Computed values

compound, theory, remark, rate constant k(25 °C) per path for descent of the step by hopping [s⁻¹], rate constant k(100 °C) per path for descent of the step by hopping [s⁻¹], rate constant k(250 °C) per path for descent of the step by hopping [s⁻¹], rate constant k(400 °C) per path for descent of the step by hopping [s⁻¹]
a single Mn adatom at a B step (with a triangular microfacet) of Rh(111), transition-state theory on RPBE with PBEsol's prefactor, the same calculation in r2SCAN+rVV10 missed its lab check on barriers, 1100, 83000, 1.1e+07, 1.7e+08
a single Sb adatom at a B step (with a triangular microfacet) of Al(111), transition-state theory on RPBE with r²SCAN+rVV10's prefactor, the same calculation in r2SCAN+rVV10 missed its lab check on barriers, 520000, 1.1e+07, 3.4e+08, 2.3e+09
a single Ni adatom at a B step (with a triangular microfacet) of Ag(111), transition-state theory on PBEsol with r²SCAN+rVV10's prefactor, the same calculation in r2SCAN+rVV10 missed its lab check on barriers, 48, 6700, 1.9e+06, 4.3e+07
single Pd adatom at a B-type step on Pd(111), transition-state theory on RPBE with PBEsol's prefactor, the same calculation in r2SCAN+rVV10 missed its lab check on barriers; the slab's magnetism may be an artefact, 3600, 210000, 2.1e+07, 2.7e+08
single Sn adatom at an A step (with a square microfacet) of Ru(0001), transition-state theory on r²SCAN+rVV10 with PBEsol's prefactor, this method missed its lab check on barriers; the slab's magnetism may be an artefact, 3.6e+06, 4.6e+07, 8.3e+08, 4.1e+09
single palladium adatom at a close-packed step of Ni(100), transition-state theory on RPBE, the same calculation in r2SCAN+rVV10 missed its lab check on barriers, 0.00028, 0.46, 2200, 230000
a single Ni adatom at a B step (with a triangular microfacet) of Au(111), transition-state theory on r²SCAN+rVV10, "this method missed its lab check on barriers; the adatom is metastable, as it's lower once it enters or rearranges the surface", 130000, 4e+06, 2e+08, 1.7e+09
a single Ir adatom at a B step (with a triangular microfacet) of Hf(0001), transition-state theory on r²SCAN+rVV10 with PBEsol's prefactor, "this method missed its lab check on barriers; the adatom is metastable, as it's lower once it enters or rearranges the surface; the program warned about an electronic state; the slab's magnetism may be an artefact", 1.3e-22, 1e-15, 7.1e-08, 0.0016